{"compound": "YSi2", "space_group": "P6/mmm", "system": "(10-11) surface, 15.7 Å film", "method": "r2SCAN meta-GGA", "density of states within about 0.2 eV of the Fermi level [states/eV per atom]": 0.496}
{"compound": "monoclinic Pd₆CuGa₅", "space_group": "P2/m, No. 10", "method": "PET-MAD-S 1.6 (machine-learned potential)", "remark": "doubtful: it relaxed to a cell whose proportions differ from the given one's by over 8%", "bulk modulus [GPa]": 131}
{"compound": "tetragonal perovskite KMnF₃", "space_group": "I4/mcm, No. 140", "system": "point defect Fe_Mn, 1 of 8 replaced", "method": "PBEsol+DMFT", "largest lasting moment of a d shell in the paramagnet [μB]": 4.910, "largest instantaneous moment of a d shell [μB]": 4.918}
{"compound": "cubic Li₂PtAl", "space_group": "F4̄3m, No. 216", "system": "(110) facet, thickness t = 10.6 Å", "method": "r2SCAN meta-GGA", "surface energy [J/m2]": 1.09}
{"compound": "orthorhombic V₂TiO₅", "space_group": "Cmcm, No. 63", "system": "(001) facet, thickness t = 14.6 Å", "method": "DFT (PBEsol)", "surface energy [J/m2]": 1.18}
{"compound": "IrCoCuAl", "system": "(110) slab, ≈8 Å thick, Al → Ga substitution at the outermost Al sites", "method": "HSE03", "density of states within about 0.2 eV of the Fermi level [states/eV per atom]": 0.393, "spin polarisation near the Fermi level [%]": -3.69, "largest spin moment on one atom [μB]": 2.058}
{"compound": "tetragonal RuPt", "space_group": "P4/nmm, No. 129", "system": "point defect Ni_Pt, 1 of 16 replaced", "method": "r²SCAN+rVV10", "density of states within about 0.4 eV of the Fermi level [states/eV per atom]": 0.886}
{"compound": "HfTaSSe3", "space_group": "P3m1", "system": "neutral Ta interstitial, 24-atom cell", "method": "r2SCAN meta-GGA", "density of states within about 0.4 eV of the Fermi level [states/eV per atom]": 0.455}
{"compound": "rhombohedral ordered Hg₀.₄Zn₀.₆Se₀.₄Te₀.₆", "space_group": "R3m, No. 160", "system": "(112̄0) facet, thickness t = 6.5 Å", "method": "HISS", "ionization energy [eV]": 6.05}
{"compound": "tetragonal Ca₂Pt₄AgGa₃", "space_group": "P4̄m2, No. 115", "system": "point defect Al_Ga (5-fold site), 1 of 12 replaced", "method": "HSE06 hybrid DFT", "density of states within about 0.4 eV of the Fermi level [states/eV per atom]": 0.295}
{"compound": "Sr2FeNbO6", "space_group": "P21/c", "method": "HSE06 hybrid DFT", "remark": "not the ground state", "shortest distance between two atoms [Å]": 1.973}
{"compound": "InSn", "space_group": "P-6m2", "system": "(11-20) surface, 4.9 Å film", "method": "r2SCAN meta-GGA", "remark": "doubtful: the cells may differ in a second way, such as a distortion that only some of them made, so their differences needn't come from the stated change", "work function [eV]": 4.03}
{"compound": "tetragonal Hf₂Pt₉Ga", "space_group": "P4/mmm, No. 123", "system": "neutral point defect V_Pt (site 1 of 4), 24-atom host supercell", "method": "HSE06 hybrid DFT", "density of states within about 0.4 eV of the Fermi level [states/eV per atom]": 0.293}
{"compound": "monoclinic Hf₂Ti₃Si₄", "space_group": "P2₁/c, No. 14", "system": "point defect Zr_Hf, 1 of 8 replaced", "method": "HSE06 hybrid DFT", "density of states within about 0.4 eV of the Fermi level [states/eV per atom]": 0.440}
{"compound": "hexagonal MgYIn", "space_group": "P6̄2m, No. 189", "method": "DFT (PBEsol)", "density of states within about 0.4 eV of the Fermi level [states/eV per atom]": 0.347}
{"compound": "TiO2-II", "space_group": "Pbcn", "system": "La substituting for Ti, 1 in 8", "method": "DFT (PBEsol)", "substitution energy [eV]": 2.53}
{"compound": "hexagonal SrTa₄O₁₁", "space_group": "P6₃22, No. 182", "system": "point defect Hf_Ta (site 2 of 2), 1 of 8 replaced", "method": "DFT (PBEsol)", "remark": "doubtful: the moment doesn't fit the electron count, so bands are partly filled on this k-mesh", "net spin moment of the cell [μB]": 0.799, "largest spin moment on one atom [μB]": 0.090}
{"compound": "rhombohedral Ga₄BP₅", "space_group": "R3m, No. 160", "system": "neutral point defect V_B, 40-atom host supercell", "method": "PBEsol+D3", "remark": "doubtful: the moment doesn't fit the electron count, so bands are partly filled on this k-mesh", "net spin moment of the cell [μB]": 0.555, "largest spin moment on one atom [μB]": 0.048}
{"compound": "monoclinic Sc₆AsP₂Sb₃", "space_group": "C2/m, No. 12", "method": "r²SCAN+SOC", "density of states within about 0.4 eV of the Fermi level [states/eV per atom]": 0.198, "energy of mixing from Sc2AsSb and Sc2PSb in the R-3m structure [meV/atom]": 1.732}
{"compound": "Ca₂PtP", "system": "(010) slab, thickness: approx. 9 Å, indexing: ordered cell, substitution: Sr for outermost Ca", "method": "DFT (PBEsol)", "density of states within about 0.2 eV of the Fermi level [states/eV per atom]": 0.487}
{"compound": "NiAs-type TiSe", "space_group": "P6₃/mmc, No. 194", "method": "HSE12s", "density of states within about 0.4 eV of the Fermi level [states/eV per atom]": 0.421}
{"compound": "Pt2B", "space_group": "P63/mmc", "system": "V substituting for Pt, 1 in 16", "method": "rev-vdW-DF2", "density of states within about 0.4 eV of the Fermi level [states/eV per atom]": 0.549, "spin polarisation near the Fermi level [%]": 10.63, "net spin moment of the cell [μB]": 2.251, "largest spin moment on one atom [μB]": 1.716}
{"compound": "monoclinic Cu₂Ti₃O₈", "space_group": "C2/m, No. 12", "system": "point defect Zr_Ti (site 1 of 2), 1 of 6 replaced", "method": "PET-OMat-S+D3(BJ) (machine-learned potential)", "remark": "not the ground state", "substitution energy [eV]": -0.44}
{"compound": "triclinic Cd₂P₂O₇", "space_group": "P1̄, No. 2", "system": "neutral point defect V_P (site 2 of 2), 44-atom cell, chemical potentials of the pure elements", "method": "HSE06 hybrid DFT", "formation energy [eV]": 11.54}
{"compound": "hexagonal TaNi₆Ga", "space_group": "P6̄m2, No. 187", "system": "neutral point defect V_Ni (site 1 of 2), 24-atom cell, chemical potentials of the pure elements", "method": "optB88-vdW", "remark": "doubtful: it includes the strain energy of another functional's geometry", "formation energy [eV]": 1.40}
{"compound": "monoclinic Ti₃AlC", "space_group": "C2/m, No. 12", "system": "point defect Sb_Ti, 1 of 21 replaced", "method": "r2SCAN meta-GGA", "density of states within about 0.4 eV of the Fermi level [states/eV per atom]": 0.675}
{"compound": "orthorhombic MnFe₃Co", "space_group": "Imm2, No. 44", "system": "(100) facet, thickness t = 4.8 Å", "method": "r2SCAN meta-GGA", "remark": "doubtful: the cells may differ in a second way, such as a distortion that only some of them made, so their differences needn't come from the stated change", "density of states within about 0.2 eV of the Fermi level [states/eV per atom]": 0.780, "spin polarisation near the Fermi level [%]": -45.36, "largest spin moment on one atom [μB]": 3.876}
{"compound": "hexagonal Zr₅AlC₂", "space_group": "P6̄m2, No. 187", "method": "DFT-LDA", "density of states within about 0.4 eV of the Fermi level [states/eV per atom]": 0.616}
{"compound": "trigonal TiPt₂Se₃Te₃", "space_group": "P3m1, No. 156", "system": "point defect I_Te (site 1 of 3), 1 of 12 replaced", "method": "r²SCAN+D3(BJ)", "substitution energy [eV]": 0.30}
{"compound": "orthorhombic V₂Pt", "space_group": "Fmmm, No. 69", "system": "(001) facet, thickness t = 11.7 Å", "method": "HSE06 hybrid DFT", "calculated band gap [eV]": 0.00}
{"compound": "tetragonal UPS", "space_group": "P4/nmm, No. 129", "system": "point defect Br_S, 12.5% Br doping", "method": "HSE06 hybrid DFT", "net spin moment of the cell [μB]": 18.25, "largest spin moment on one atom [μB]": 2.023}
{"compound": "tetragonal Sr₂CuO₂ClBr", "space_group": "I4mm, No. 107", "system": "(100) facet, thickness t = 7.9 Å", "method": "r2SCAN meta-GGA", "work function [eV]": 5.21}